Formula & Space group & System & Theory & Theoretical VBM–CBM gap [eV] \\
\hline
Au$_2$Sn & #194 & in the Au$_2$Ag lattice & PBEsol & 0.00 \\